Simulation summary

fragmentation of surface-bound SiH₃SiH₂SiH₂ into surface-bound SiH₃SiH₂ and SiH₂ on the silicon-terminated (101̄1) face of MoSi₂ in its hexagonal form / RPBE//rev-vdW-DF2 (remark: not checked against measurements; a bond is so stretched that an adsorbate may be little more than its pieces) / reaction energy E_rxn, non-interacting separate adsorbates: -0.43 eV
wurtzite Al₀.₇₅Sc₀.₂₅N doped with Hf (6.25% of cation sites), charge-compensated by cation vacancies (2.08% of cation sites), (0001) film, equibiaxial strain 0%, one SQS realization (Al₃₂Sc₁₂Hf₃N₄₈), single polarization domain / LDA (remark: not checked against measurements) / e33: 3.03 C/m² / e31: -0.76 C/m² / e15: -0.23 C/m² / e31,eff of a substrate-clamped thin film: -2.81 C/m²